formula & symmetry & case & method & remark & highest-frequency Γ mode without LO–TO splitting [cm⁻¹] \\
\hline
Co4Pd & Immm & - & r²SCAN & without LO-TO splitting & 250 \\
ordered Sn0.6Si0.3Ge0.1 & R3m & [11-20] axis strained uniaxially by +1% & MACE-MPA-0 (machine-learned potential) & without LO-TO splitting & 299 \\
TaCu2Zn3 & P4/mmm & - & vdW-DF2 & without LO-TO splitting & 182 \\
Ta2FeCoPd4 & Cmmm & - & EAM (force field) & doubtful: it relaxed to a cell whose proportions differ from the given one's by over 8%; without LO-TO splitting & 240 \\